Calculated properties

- Ti9In2GaN3 (P-3m1): vdW-DF-cx (remark: doubtful: it includes the strain energy of another functional's geometry) energy of mixing ΔE_mix (reference states: Ti3InN and Ti3GaN, both in space group Pm-3m) 3.225 meV/atom